Computed values

At the HSE06 level, rhombohedral FrNa2Li3P2 in No. 166 shows a formation energy from the elements of -0.43 eV/atom.
At the MACE-MPA-0 (machine-learned potential) level, a sheet of ZrSnS2Te2 in Pm (1 layer) (remark: doubtful: it includes the strain energy of another functional's geometry) shows a formation energy from the elements of -0.72 eV/atom.
At the PBEsol level, cubic Ti6Ga2Se in No. 225 shows a formation energy from the elements of -0.34 eV/atom.
According to HSE06+D3(BJ), rhombohedral As3SeS2Cl3 in No. 146 has a formation energy from the elements of -0.40 eV/atom.
At the PET-OMat-S (machine-learned potential) level, monoclinic Ba4H4Se4I3Br in No. 8 shows a formation energy from the elements of -1.28 eV/atom.
At the vdW-DF3-opt2 level, TiNb2Ge2 in P4/mbm (remark: doubtful: it includes the strain energy of another functional's geometry) shows a formation energy from the elements of -0.58 eV/atom.
At the HSE06 level, GdPd4In in F-43m (remark: doubtful: it includes the strain energy of another functional's geometry) shows a formation energy from the elements of -0.79 eV/atom.
At the MS-PBEl level, trigonal Pt2Ga2Al in No. 164 (remark: doubtful: it includes the strain energy of another functional's geometry) shows a formation energy from the elements of -0.81 eV/atom.
According to PBEsol, tetragonal Cu3AlTe4 in No. 121 has a formation energy from the elements of -0.15 eV/atom.
According to rev-vdW-DF2, Ti2Sn3S4Se6 in Cm (remark: doubtful: it includes the strain energy of another functional's geometry) has a formation energy from the elements of -0.72 eV/atom.
According to LDA, rhombohedral Y5Sc3As7P in No. 160 (remark: doubtful: it includes the strain energy of another functional's geometry) has a formation energy from the elements of -1.57 eV/atom.
According to optB88-vdW, orthorhombic ordered HfVSi0.5Ge0.5 in No. 63 (remark: doubtful: it includes the strain energy of another functional's geometry) has a formation energy from the elements of -0.61 eV/atom.